rev-vdW-DF2//r²SCAN+rVV10 run on adsorbed SnI4 on alpha-cristobalite SiO2(101), 4.9 single SiOH/nm², adsorbed as the whole molecule, 0.61 per square nanometre (remark: the same calculation in r2SCAN+rVV10 missed its lab check) finished: adsorption energy, negative when adsorption is favourable = -0.59 eV
DFT (LDA) run on perovskite SrTiO3 with 1 La for Sr and 1 Ga for Ti in 8 formula units, one quasi-random cell, stress-free, space group P1, pseudocubic axes a ≤ b ≤ c (remark: the same calculation in PBEsol on the r2SCAN+rVV10 structure missed its lab check) finished: optical relative permittivity parallel to a = 5.97, ε_∞ (E ∥ b) = 6.00, high-frequency dielectric constant along c = 6.05
PBE0-D3(BJ)/SMD//B3LYP-D4 run on aqueous-phase scission of the indium–nitrogen bond in In(OH)2(H2O)-NHIn(OH)2(H2O) (a molecular model for InN) by the HF2⁻ ion, with 3 extra explicit water molecules and 1 M etchant, route where the new group first attaches to the metal (remark: this method missed its lab check; includes the metal's uptake of water; the metal may hold too few waters; forms with a further bridge, which can be much lower, were left out) finished: Gibbs energy change ΔG for forming the prereaction complex from the separated reactants at 25 °C = -30.1 kJ mol⁻¹, ΔG_TS1 relative to the sum of the isolated reactants (In–F bond making, T = 25 °C) = -5.6 kJ mol⁻¹, Gibbs energy change at 25 °C from the separated reactants to the first intermediate (bond uncleaved, metal bearing a new group other than water) = -44.8 kJ mol⁻¹, Gibbs free energy of TS2 (In–F bond formation) relative to the separated reactants at 25 °C = -3.2 kJ mol⁻¹, Gibbs energy of the 2nd intermediate with respect to the infinitely separated reactants at 25 °C (bond retained, new group other than water coordinated to the metal) = -53.4 kJ mol⁻¹, ΔG(separated reactants → In-N cleavage TS3) at 25 °C = 17.2 kJ mol⁻¹
scalar-relativistic r²SCAN run on isolated neutral Be–Ga atom pair, lowest potential curve found, separated-atom asymptote set to zero (remark: not checked against measurements) finished: E_int at R = 0.35 Å = 708.7 eV, E_int at R = 0.4 Å = 514.4 eV, E_int at R = 0.45 Å = 382.0 eV, E_int at R = 0.5 Å = 286.0 eV, E_int at R = 0.6 Å = 162.3 eV, E_int at R = 0.7 Å = 95.43 eV
rev-vdW-DF2//r²SCAN+rVV10 run on bare Ru(0001) surface, inhibitor layer of acetic acid (bound by AcOH → C2H3O2* + ½ H2), 1.57 nm² supercell (remark: r2SCAN+rVV10 missed its lab check on layers' densities and losses) finished: incremental reaction energy per molecule from 5.1 to 6.3 molecules per nm² = -1.40 eV, incremental reaction energy per molecule from 6.3 to 7 molecules per nm² = -1.33 eV, incremental reaction energy per molecule from 7 to 7.6 molecules per nm² = -1.07 eV
ωB97M-V/SMD//B3LYP-D4 run on reaction of H2O2 with YF2(H2O)–OY(OH)2(H2O) (model compound for Y2O3) in water that cleaves the Y–O linkage but not the reagent's O–O bond, with 3 extra explicit water molecules and 1 M etchant, route where the new group first attaches to the metal (remark: this method missed its lab check; the metal has fewer neighbors than in many solids, so may react far more easily than its film; the metal may hold too few waters; ωB97M-V's barriers on metals are below measured ones; forms with a further bridge, which can be much lower, were left out) finished: gas-phase electronic energy term in the Gibbs free energy barrier ΔG‡ at 25 °C = 42.9 kJ mol⁻¹, continuum solvation correction ΔΔG_solv to the free-energy barrier at 25 °C = 2.3 kJ mol⁻¹, contribution of the zero-point energy change to the free energy of activation at 25 °C = -4.9 kJ mol⁻¹, thermal enthalpy contribution to ΔG‡ at 25 °C = -4.1 kJ mol⁻¹, −TΔS‡ at 25 °C = 7.0 kJ mol⁻¹
DFT (PBEsol) run on wurtzite AlN with Zr on 6.25% of the cation sites and compensating vacancies on 2.08% of the cation sites, (0001) film at +3% biaxial strain, one quasi-random Al44Zr3N48 cell, single domain (remark: not checked against measurements) finished: piezoelectric coefficient e33 = 2.94 C m⁻², piezoelectric coefficient e31 = -0.52 C m⁻², piezoelectric coefficient e15 = -0.11 C m⁻², effective piezoelectric stress coefficient e31,f of a clamped film = -2.11 C m⁻²
ωB97X-D3(BJ) run on gas-phase ligand exchange Si(CH3)3(N(CH3)2) + Zn(C2H5)2 → Si(CH2CH3)(CH3)3 + Zn(N(CH3)2)(C2H5) finished: entropy of reaction at 298 K and 1 bar = 6.1 J/(mol K), change in zero-point energy on reaction = 0.1 kJ mol⁻¹
r²SCAN on HSE06 geometries run on wurtzite GaN in P63mc, Ti on Ga's site, charge 0, spin 1/2, about Cs symmetry, nucleus: Ga with 4 N at 1.94 to 1.96 Å, 3.16 Å from the atom with the most spin, mean of 2 alike (remark: the isotropic part lacks core polarization; in a test radical the isotropic part was over 25% off the all-electron value) finished: isotropic hyperfine parameter a(⁶⁹Ga) = 83.5 MHz, dipolar hyperfine coupling T(⁶⁹Ga) (A∥ = A_iso + 2T) = 1.93 MHz
PBEsol (partly with r²SCAN force constants) + T-matrix and Boltzmann transport run on 3C-SiC in F-43m, Y_Si, net charge -1 per defect, number density 1 x 10^20/cm^3, scattering by free charge carriers excluded (remark: the same calculation in r2SCAN missed its lab check on dopants that give free carriers; from a small supercell, whose images affect the defect strongly) finished: average phonon-defect scattering rate at 2 THz due to the mass difference only = 0.43 ns⁻¹, average phonon-defect scattering rate at 3 THz due to the mass difference only = 3.1 ns⁻¹, average phonon-defect scattering rate at 4 THz due to the mass difference only = 18 ns⁻¹, average phonon-defect scattering rate at 6 THz due to the mass difference only = 270 ns⁻¹, average phonon-defect scattering rate at 8 THz due to the mass difference only = 86 ns⁻¹, average phonon-defect scattering rate at 12 THz due to the mass difference only = 56 ns⁻¹
hybrid DFT (HSE06) run on wurtzite CdS in P6_3mc, Zr_Cd finished: shortest Zr–S separation, defect charge +2 = 2.42 Å, off-center distance of the Zr dopant, charge state +2 = 0.04 Å, shortest Zr–S separation, defect charge +1 = 2.48 Å, off-center distance of the Zr dopant, charge state +1 = 0.07 Å
scalar-relativistic r²SCAN run on an isolated pair of neutral Na and Ge atoms, lowest electronic state found, the interaction energy over the bare nuclei's repulsion (remark: not checked against measurements) finished: screening function at an interatomic distance of 1.6 Å = 0.00175, screening function at an interatomic distance of 1.8 Å = 0.000778, screening function at an interatomic distance of 2 Å = 0.000110, screening function at an interatomic distance of 2.2 Å = -0.000331, screening function at an interatomic distance of 2.4 Å = -0.000603